DFT-PBE run on Cd1 Mg2 O4 Zn1 (space group P3m1, no. 156), neutral zinc-site vacancy (V_Zn), supercell size: 32 atoms finished: net spin moment of the cell = 1.999 μB, largest spin moment on one atom = 0.359 μB
DFT-r2SCAN run on O8 Si1 Sn3 (space group Cmmm, no. 65), neutral tin-site vacancy (V_Sn) (site 1 of 2), supercell size: 24 atoms finished: net spin moment of the cell = 4 μB, largest spin moment on one atom = 0.643 μB